First-principles data

Task: estimate the r²SCAN+rVV10 result for a periodic (110) heterostructure of rutile-structured TiO$_2$ and GeO$_2$ (period of 3 + 1 cation planes, relaxed to zero stress) (remark: not checked against measurements).
Answer: energy with respect to 0.75 rutile TiO$_2$ + 0.25 rutile GeO$_2$ 27.0 meV per formula unit